scalar-relativistic CCSD(T) run on isolated neutral La–Pb diatomic system, lowest electronic state found, head-on collision, vs. center-of-mass energy (remark: not checked against measurements; less sure, as one determinant describes the pair poorly) finished: apsis of the collision at 1000 eV = 0.794 Å
scalar-relativistic CCSD(T) run on an isolated pair of neutral Sc and Ba atoms, lowest electronic state found, head-on collision, by centre-of-mass energy (remark: not checked against measurements) finished: apsis of the collision at 30 eV = 1.500 Å, apsis of the collision at 100 eV = 1.160 Å, apsis of the collision at 300 eV = 0.879 Å, apsis of the collision at 1000 eV = 0.613 Å, apsis of the collision at 3000 eV = 0.4285 Å